crystal, space group, lab value, method, enthalpy of formation [eV per atom]
ordered Sr₀.₈Ca₀.₂O, "C2/m, No. 12", -, DFT (r2SCAN), -3.0
barium orthotitanate, "P2₁/c, No. 14", formation enthalpy = -2243 kJ/mol (298 K), hybrid DFT (HSE06), -3.1
copper selenophosphate, "I-42m, No. 121", -, DFT (r2SCAN), -0.2
Ba₅V₅O₁₄, "P-3m1, No. 164", -, r2SCAN+U, -2.9
chalcopyrite copper aluminum diselenide, -, -, DFT (r2SCAN), -0.8
LaBiSe, P4/nmm, -, r2SCAN+rVV10, -1.7
Ba₄Ga₂O₇, "P2₁/c, No. 14", -, DFT (r2SCAN), -2.7
Na₆Sr₁₈ScRu₅O₃₆, "P-3, No. 147", -, DFT (r2SCAN), -2.5